Computed values

Within RPBE, Co solute at the Σ9(114)[1-10] STGB in fcc Cu (one solute atom per 1.08 nm²) (remark: the same calculation in r2SCAN missed its lab check) is found to have a minimum segregation energy over all sites, relative to a substitutional site in bulk Cu (negative if bound) of 0.06 eV. the gas-phase reaction Hf(CH3)2Cp2 + HOSiH2OSiH2OH → Hf(OSiH2OSiH2OH)(CH3)Cp2 + CH4 (second reactant: a molecular model of a pair of neighbouring silanols; surface modeled: silica) was studied in r2SCAN-D4//ωB97X-D3(BJ) (remark: not checked against measurements), where its ΔHr(T = 298 K) equals -209.1 kJ mol⁻¹. Within transition-state theory on HSE06-D3(BJ)//r2SCAN+rVV10, the reaction O-H* + Ti(NMe2)4 → O-Ti(NMe2)3* + HNMe2 (Ti(NMe2)4 = tetrakis(dimethylamido)titanium) on amorphous Al2O3 surface with an OH density of 7.2 nm⁻² (1.11 nm² cell, gas at 10 Pa) (remark: r2SCAN+rVV10 missed its lab check on sticking probabilities; one patch of a glass that a learned potential made; other bonds change too; the slab has a lower form) is found to have an Ea(from adsorbed state, 250 °C) in the Arrhenius rate law of 0.27 eV, a common logarithm of the forward reaction rate coefficient (per second, from the adsorbed state) at 250 °C of 8.9, a log10 of the reverse rate constant in s⁻¹ at 250 °C of 11.2 and a lg of the reactive collision probability at the surface at 250 °C of -0.3. Pca2₁ Hf0.5Zr0.5O2 with 12.5% Fe on cation sites, compensated by vacancies on 3.12% of O sites (stress-free, one quasi-random Hf14Zr14Fe4O62 cell) was studied in GGA-PBEsol, where its mean static dielectric constant at fixed strain equals 27.2, its long-axis (a) static dielectric constant, strain-clamped equals 22.4, its ε22(0), electronic plus ionic, at fixed strain equals 27.2 and its ε33^S (static, polar axis c) equals 32.1. electron-impact cracking of CBr2I2 gas to CBrI2⁺ + Br + 2e⁻ was studied in CCSD(T)//ωB97X-D3(BJ), where its thermochemical onset at 0 K equals 9.75 eV. Within r2SCAN+rVV10, ZrO2:Al,Y (P21/c monoclinic), Al on 6.25% and Y on 6.25% of cation sites, compensating vacancies on 3.12% of O sites (stress-free, one quasi-random Zr28Al2Y2O62 cell) is found to have a mean static dielectric constant at fixed strain of 19.0, a minimum principal static dielectric constant (clamped, constant strain) of 16.4, a median principal value of the static relative permittivity tensor, constant strain of 19.8 and a maximum principal value of the clamped static dielectric tensor (constant strain) of 20.8. a wurtzite Al0.67Sc0.33N(0001) thin-film capacitor with its top and bottom Al(111) electrodes shorted together (8 cation planes thick, ordered alloy with zigzag chains of the rarer cation, fcc Al strained to fit the film, abrupt single-domain model, with 1/3 O added for each outermost cation at its top interface, polarized toward the top interface) was studied in LDA on r2SCAN+rVV10 geometries (remark: the same calculation in HSE06 missed its lab check; an electrode reconstructed), where its electron Schottky barrier height with polarization pointing away from the interface equals 0.62 eV, its conduction-band offset from the electrode Fermi level (P toward the interface) equals 0.50 eV, its hole barrier Φh at the interface with negative bound polarization charge equals 2.14 eV and its p-type SBH (polarization into the interface) equals 2.26 eV. Within harmonic transition-state theory on RPBE//rev-vdW-DF2, the dissociation of adsorbed NHN into adsorbed NH and N on Mo(110) is found to have a log10 of the forward rate constant in s⁻¹ at 200 °C of 10.2, a log10 of the forward rate constant in s⁻¹ at 300 °C of 10.7, a log10 of the forward rate constant in s⁻¹ at 400 °C of 11.1 and a log10(k_rev/s⁻¹) at 300 °C, per site at unit coverages of -8.7. Ge_Ga at the (111) extrinsic stacking fault in AsGa (F-43m) (charge +1, relative to its site in the bulk on the polar fault's lower-energy side) was studied in r2SCAN (VASP) (remark: not checked against measurements; uncertain by about 0.005 eV from the potential step across the fault), where its segregation energy E_seg (negative if favorable) in locally cubic stacking, 1.2 Å from the fault center on the anion-face side equals -0.004 eV, its site energy at 2.0 Å from the fault center toward the cation face (hexagonal stacking) equals -0.006 eV, its segregation energy E_seg (negative if favourable) in locally hexagonal stacking, 4.5 Å from the fault centre on the anion-face side equals -0.003 eV, its segregation energy in a cubic-stacked layer 5.3 Å from the fault centre towards the cation face equals -0.006 eV and its segregation energy in a cubic-stacked layer 8.6 Å from the fault centre towards the cation face equals -0.001 eV. the dissociation of adsorbed Al(N(CH3)2)Br2 into adsorbed Al(N(CH3)2)Br and Br on Al/Sc-terminated Al3Sc(111) was studied in RPBE//rev-vdW-DF2, where its activation barrier relative to the adsorbed reactant equals 0.06 eV and its apparent activation barrier, referenced to the gas-phase reactant equals -0.74 eV. polar orthorhombic (Pca21) ZrO2 with Y on 6.25% of the cation sites and compensating vacancies on 1.56% of the O sites ((001) film at -3% biaxial strain, one quasi-random Zr30Y2O63 cell, uniform polarization reversal with oxygen crossing the cation planes, through Pbcm) was studied in GGA-PBEsol (remark: not checked against measurements), where its polarization reversal barrier equals 103.3 meV per formula unit, its energy of the polarization-reversed state with respect to the starting state, for a fixed dopant arrangement equals 1.7 meV per formula unit and its half the switched polarization along c equals 65.6 μC/cm2. Within RPBE-D3//r2SCAN+rVV10, Hf(NMe2)4 adsorbed on fluorinated rutile TiO2(110), with 5.2 terminal F and 5.2 bridging F per nm² (coverage 0.87 per nm², intact) (remark: not checked against measurements; its spin isn't that in which it was relaxed; the gap nearly closes, so it's sensitive to the cell and method; depends on the slab's thickness; the surface is metastable, as it has a lower form; at best metastable, as a reacted form is lower in r2SCAN+rVV10) is found to have a ΔE_ads (negative means binding) of -2.47 eV.